Calculated properties

net reaction Mo(CH2CHCH2)4(gas) + 6 HCHO(gas) → Mo(solid) + 6 C2H2(gas) + 6 CO(gas) + 10 H2(gas); rev-vdW-DF2 (remark: this method missed its lab check, putting depositions too far uphill); electronic energy of reaction 16.08 eV; Gibbs free energy of reaction at 200 °C and 1 bar partial pressure of each gas 3.48 eV; Gibbs free energy of reaction at 300 °C and 1 bar partial pressure of each gas 1.34 eV; Gibbs free energy of reaction at 400 °C and 1 bar partial pressure of each gas -0.81 eV
reaction 1/2 [RhCl(PF3)2]2(g) + 1/2 HCHO(g) → Rh(s) + 2 PF3(g) + 1/2 CO(g) + HCl(g); r2SCAN+rVV10//rev-vdW-DF2 (remark: this method missed its lab check, putting depositions too far uphill); electronic energy of reaction 1.86 eV; Gibbs free energy of reaction at 200 °C and 1 bar partial pressure of each gas -0.21 eV; Gibbs free energy of reaction at 300 °C and 1 bar partial pressure of each gas -0.59 eV; Gibbs free energy of reaction at 400 °C and 1 bar partial pressure of each gas -0.96 eV
reaction Ru(acac)2(CO)2(g) + 18 N2O(g) → Ru(s) + 12 CO2(g) + 7 H2(g) + 18 N2(g), acac: acetylacetonate; optB88-vdW//rev-vdW-DF2 (remark: this method missed its lab check, putting depositions too far uphill); electronic energy of reaction -40.77 eV; Gibbs free energy of reaction at 200 °C and 1 bar partial pressure of each gas -54.71 eV; Gibbs free energy of reaction at 300 °C and 1 bar partial pressure of each gas -57.16 eV; Gibbs free energy of reaction at 400 °C and 1 bar partial pressure of each gas -59.65 eV